First-principles data

formula & space group & case & functional & mean distance to the nearest neighbour [Å] & distance between the film's outermost nuclei [Å] & shortest distance between two atoms [Å] \\
\hline
ZrCuGeAs & No. 129 & (100) surface, film 5.5 angstroms in thickness & DFT (r2SCAN) & 2.550 & 3.966 & 2.391 \\